- tetragonal GeO₂, Cr at the Ge position, charge -1, spin 3/2, about D2h symmetry, nucleus: Ge with 6 O at 1.84 to 1.92 Å, 3.43 Å from the atom with the most spin, mean of 4 alike: DFT-HSE06 nuclear quadrupole coupling constant CQ of ⁷³Ge 24.7 MHz, asymmetry of the EFG tensor 0.71, local spin population from Voronoi analysis 0.002 electrons, l = 0 projected spin population in the atom's PAW sphere 0.001 electrons, net p-electron spin within the atom's projector augmented-wave sphere 0.001 electrons
- Ta5 supported on trimethylsilylated α-cristobalite SiO₂(101) with OSiMe3 and OH surface densities of 2.4 and 2.4 nm⁻², respectively, most stable structure located, not reacted with the substrate: rev-vdW-DF2 (remark: the same calculation in r2SCAN+rVV10 missed its lab check; may include a change of the surface itself; an atom lies within the surface; rests on an intact structure that is metastable against reacting with the surface; a cluster reacted with the surface in this method; the flat form isn't level) energy per metal atom referenced to the bulk phase of the metal 3.14 eV, binding energy per atom relative to free atoms (positive = bound) 5.12 eV, fragmentation energy into adsorbed clusters of 3 and 2 atoms 7.03 eV
- reaction Mo(N(CH3)2)4* → Mo(CH3NCH2)(N(CH3)2)3* + H* on Si-terminated tetragonal MoSi2(112) precovered with 3.6 N(CH3)2 per nm², surface cell area 1.65 nm²: rev-vdW-DF2 (remark: this method missed its lab check on clean surfaces' barriers; the clean surface was searched harder than the layer; it binds differently on the clean surface) change in transition-state energy from the clean surface, with both energies relative to the gas 2.24 eV
- amorphous In-Ga-Zn oxide (In:Ga:Zn = 3:2:1), O atom (bonded to 3 In and 1 Zn; 3.88 Å from the defect) at interstitial H (charge +1; as a hydroxyl; nearest metals Ga at 2.5 Å, In at 2.6 Å, Ga at 2.6 Å, In at 2.7 Å and In at 2.8 Å): LAK on r2SCAN geometries (remark: such values missed their lab check; a learned potential made the glass) nuclear quadrupole coupling constant C_Q of ¹⁷O 2.48 MHz
- β-ZrF₄(-111) slab, reaction Zr* + 4 F* + 3 Si(CH3)3(OCH3)(g) → Zr vacancy + ZrF(OCH3)3(g) + 3 SiF(CH3)3(g) at a top Zr atom (originally bonded to 6 F), 1.80 nm² surface cell: HSE06-D3(BJ)//r2SCAN+rVV10 (remark: r2SCAN+rVV10 missed its lab check on which materials etch) overall reaction energy, normalized per atom removed 2.10 eV
- Al(C₂H₅)₃ adsorbed on an Al/Ni-terminated NiAl(110) slab already carrying 0.6 iPr-amd per nm², 1.64 nm² cell, iPr-amd: N,N'-diisopropylacetamidinate: rev-vdW-DF2 (remark: this method missed its lab check on clean surfaces; the clean surface's cell may differ in width) change in adsorption energy relative to the clean surface (positive = weaker binding) -0.12 eV
- 4H-SiC, defect pair of P at the C position and Mg at the Si position, on the quasi-cubic site of C and the quasi-cubic site of Si, net spin 3 μB at charge +2 and 2 μB at charge +1: DFT-HSE06 (remark: the spin is unsure; such values missed their lab check) lattice relaxation energy in charge state +2, starting from the relaxed structure of charge state +1 0.35 eV, Huang–Rhys factor for lattice relaxation after the charge-state change +1 → +2, evaluated in charge state +2 5.7, effective phonon energy ħΩ in charge state +2, along the +2/+1 configuration coordinate 53 meV, lattice relaxation energy in charge state +1, starting from the relaxed structure of charge state +2 0.39 eV, Huang–Rhys factor for lattice relaxation after the charge-state change +2 → +1, evaluated in charge state +1 6.0, effective phonon energy ħΩ in charge state +1, along the +2/+1 configuration coordinate 57 meV
- zincblende GaAs (space group No. 216), P at the Ga position: r2SCAN with HSE06 band edges (remark: unreliable, as a larger cell changes the relaxation energy greatly) relaxation energy E_rel (electron capture, initial charge +2) 0.23 eV